First-principles data

Within r²SCAN, AgIn2F7 (R-3m) is found to have a shear elastic modulus of 23.0 GPa, a Young's modulus of 63.6 GPa, a Poisson coefficient of 0.39, a calculated density of 5.88 g cm⁻³, a B of 92.2 GPa and a universal anisotropy factor AU of 2.0.

vacancy-ordered double perovskite Rb2ZrCl6 (Fm-3m) was studied in r²SCAN + spin-orbit coupling, where its valence-band spin splitting equals 0.00 meV, its valence-band spin-splitting coefficient α equals 0.00 eV Å, its split-off gap in the conduction band equals 0.080 eV, its SOC-induced conduction-band spin splitting equals 0.00 meV and its SOC-induced spin-splitting parameter α (conduction band) equals 0.00 eV Å.

Within r²SCAN+rVV10, triclinic C14H11N3O2S (P-1) is found to have an average net Bader charge per C atom of 0.20 e, an average net Bader charge per H atom of 0.08 e, an average net Bader charge per O atom of -1.16 e, an average net Bader charge per N atom of -0.51 e and an average net Bader charge per S atom of 0.18 e.

Within r²SCAN+U, trigonal BaMnTcO6 (P312) is found to have an energy separation to the next valence band of the same spin of 1.24 eV.